First-principles data

Task: estimate the PBEsol result for LaYPt2 (Amm2) ((001) plane strained biaxially by +0.8%).
Answer: atomic volume 23.1 Å3/atom